Simulation summary

Calculations on tetragonal Ti-Ir-Pd-Ga compound TiIrPdGa (I4̄m2) with r²SCAN yield an average atomic basin volume of titanium from Bader analysis of 9.1 Å^3, an average atomic basin volume of iridium from Bader analysis of 20.3 Å^3, an average atomic basin volume of palladium from Bader analysis of 16.4 Å^3 and an average atomic basin volume of gallium from Bader analysis of 12.2 Å^3. Calculations on tetragonal Tb₄Na₅Si₄O₁₆F (I4̄) with r²SCAN yield an average atomic basin volume of sodium from Bader analysis of 8.6 Å^3, an average atomic basin volume of terbium from Bader analysis of 13.2 Å^3, an average atomic basin volume of silicon from Bader analysis of 2.7 Å^3, an average atomic basin volume of oxygen from Bader analysis of 15.3 Å^3 and an average atomic basin volume of fluorine from Bader analysis of 11.7 Å^3. Calculations on tetragonal Sc-Rh-Pt compound Sc₂RhPt₉ (P4/mmm) with r²SCAN yield an average atomic basin volume of scandium from Bader analysis of 9.0 Å^3, an average atomic basin volume of rhodium from Bader analysis of 13.7 Å^3 and an average atomic basin volume of platinum from Bader analysis of 17.2 Å^3. With r²SCAN+rVV10, we obtain for cubic Cs₂CuAmCl₆ (cesium copper americium chloride) (Fm3̄m) an average atomic basin volume of cesium from Bader analysis of 36.5 Å^3, an average atomic basin volume of copper from Bader analysis of 11.6 Å^3, an average atomic basin volume of americium from Bader analysis of 19.9 Å^3 and an average atomic basin volume of chlorine from Bader analysis of 29.8 Å^3. Calculations on monoclinic Ba₅InBr₅ (barium indium bromide) (C2/m) with r²SCAN+rVV10 yield an average atomic basin volume of barium from Bader analysis of 31.7 Å^3, an average atomic basin volume of indium from Bader analysis of 62.0 Å^3 and an average atomic basin volume of bromine from Bader analysis of 45.4 Å^3. With r²SCAN, we obtain for Pd6Ge2Si (P-62m) an average atomic basin volume of palladium from Bader analysis of 15.9 Å^3, an average atomic basin volume of germanium from Bader analysis of 13.4 Å^3 and an average atomic basin volume of silicon from Bader analysis of 9.8 Å^3. Calculations on tetragonal Ba-Ag-Sn compound BaAg₂Sn₂ (I4/mmm) with r²SCAN yield an average atomic basin volume of barium from Bader analysis of 28.2 Å^3, an average atomic basin volume of silver from Bader analysis of 24.2 Å^3 and an average atomic basin volume of tin from Bader analysis of 29.3 Å^3. Calculations on triclinic URb₂Si₄O₁₂ (P1̄) with r²SCAN yield an average atomic basin volume of rubidium from Bader analysis of 27.6 Å^3, an average atomic basin volume of uranium from Bader analysis of 14.7 Å^3, an average atomic basin volume of silicon from Bader analysis of 2.8 Å^3 and an average atomic basin volume of oxygen from Bader analysis of 17.9 Å^3. Calculations on tetragonal La₂MnPt₇P₃ (lanthanum manganese platinum phosphide) (I4̄m2) with r²SCAN yield an average atomic basin volume of lanthanum from Bader analysis of 19.1 Å^3, an average atomic basin volume of manganese from Bader analysis of 10.5 Å^3, an average atomic basin volume of platinum from Bader analysis of 19.7 Å^3 and an average atomic basin volume of phosphorus from Bader analysis of 14.4 Å^3. With r²SCAN+U, we obtain for orthorhombic FeLi₂GeO₄ (Pmn2₁) an average atomic basin volume of lithium from Bader analysis of 3.0 Å^3, an average atomic basin volume of iron from Bader analysis of 11.7 Å^3, an average atomic basin volume of germanium from Bader analysis of 7.8 Å^3 and an average atomic basin volume of oxygen from Bader analysis of 15.4 Å^3. Calculations on orthorhombic Ti-Fe-Co-Zn compound TiFeCoZn (Pmmm) with r²SCAN yield an average atomic basin volume of titanium from Bader analysis of 9.7 Å^3, an average atomic basin volume of iron from Bader analysis of 13.7 Å^3, an average atomic basin volume of cobalt from Bader analysis of 14.2 Å^3 and an average atomic basin volume of zinc from Bader analysis of 13.2 Å^3. With r²SCAN+rVV10, we obtain for TlSrAcBr6 (P-31c) an average atomic basin volume of thallium from Bader analysis of 33.9 Å^3, an average atomic basin volume of strontium from Bader analysis of 19.6 Å^3, an average atomic basin volume of actinium from Bader analysis of 25.7 Å^3 and an average atomic basin volume of bromine from Bader analysis of 45.1 Å^3. Calculations on C14H11KO4 (C2/c) with r²SCAN+rVV10 yield an average atomic basin volume of potassium from Bader analysis of 20.2 Å^3, an average atomic basin volume of hydrogen from Bader analysis of 5.9 Å^3, an average atomic basin volume of carbon from Bader analysis of 10.0 Å^3 and an average atomic basin volume of oxygen from Bader analysis of 17.5 Å^3. Calculations on monoclinic La₄TcCl₅ (lanthanum technetium chloride) (C2/m) with r²SCAN+rVV10 yield an average atomic basin volume of lanthanum from Bader analysis of 24.9 Å^3, an average atomic basin volume of technetium from Bader analysis of 33.5 Å^3 and an average atomic basin volume of chlorine from Bader analysis of 32.6 Å^3. Calculations on CaCu2Zn4 (I4/mmm) with r²SCAN yield an average atomic basin volume of calcium from Bader analysis of 12.7 Å^3, an average atomic basin volume of copper from Bader analysis of 14.6 Å^3 and an average atomic basin volume of zinc from Bader analysis of 16.1 Å^3. With r²SCAN, we obtain for Hf4Fe2Ga5 (P2/m) an average atomic basin volume of hafnium from Bader analysis of 14.8 Å^3, an average atomic basin volume of iron from Bader analysis of 15.5 Å^3 and an average atomic basin volume of gallium from Bader analysis of 19.5 Å^3. With r²SCAN, we obtain for Hf3Pd (P4/mmm) an average atomic basin volume of hafnium from Bader analysis of 19.2 Å^3 and an average atomic basin volume of palladium from Bader analysis of 22.1 Å^3. With r²SCAN, we obtain for Sc5TiPd6 (Immm) an average atomic basin volume of scandium from Bader analysis of 10.9 Å^3, an average atomic basin volume of titanium from Bader analysis of 10.5 Å^3 and an average atomic basin volume of palladium from Bader analysis of 24.3 Å^3. Calculations on monoclinic LiMn₂Fe₂P₄O₁₆ (Pm) with r²SCAN+U yield an average atomic basin volume of lithium from Bader analysis of 3.3 Å^3, an average atomic basin volume of manganese from Bader analysis of 9.2 Å^3, an average atomic basin volume of iron from Bader analysis of 8.0 Å^3, an average atomic basin volume of phosphorus from Bader analysis of 2.8 Å^3 and an average atomic basin volume of oxygen from Bader analysis of 14.7 Å^3. With r²SCAN, we obtain for rhombohedral Sc-Cu-Sn compound ScCu₉Sn₂ (R3̄m) an average atomic basin volume of scandium from Bader analysis of 11.7 Å^3, an average atomic basin volume of copper from Bader analysis of 13.2 Å^3 and an average atomic basin volume of tin from Bader analysis of 20.0 Å^3. With r²SCAN, we obtain for tetragonal Mg-Hf-Rh compound MgHf₂Rh₃ (P4/mmm) an average atomic basin volume of magnesium from Bader analysis of 5.6 Å^3, an average atomic basin volume of hafnium from Bader analysis of 12.8 Å^3 and an average atomic basin volume of rhodium from Bader analysis of 22.7 Å^3. With r²SCAN, we obtain for Co6Ga5Al (Cmmm) an average atomic basin volume of cobalt from Bader analysis of 12.8 Å^3, an average atomic basin volume of gallium from Bader analysis of 11.5 Å^3 and an average atomic basin volume of aluminum from Bader analysis of 5.2 Å^3. Calculations on tetragonal ordered MgTe₀.₈S₀.₂ (I4̄m2) with r²SCAN+rVV10 yield an average atomic basin volume of magnesium from Bader analysis of 7.3 Å^3, an average atomic basin volume of tellurium from Bader analysis of 57.6 Å^3 and an average atomic basin volume of sulfur from Bader analysis of 41.6 Å^3. Calculations on NbS2 (P63mc) with r²SCAN+rVV10 yield an average atomic basin volume of niobium from Bader analysis of 12.6 Å^3 and an average atomic basin volume of sulfur from Bader analysis of 23.2 Å^3.